Computed values

We ran r²SCAN on La6MgSi2 (Immm) and found that its shortest Si–Si bond length is 2.40 Å, its dNN(La–Si) is 3.05 Å and its dNN(La–Mg) is 3.37 Å.

We ran r²SCAN on black dioptase (CuSiO3) (R-3) and found that its net magnetization is 0.00 μ_B/atom.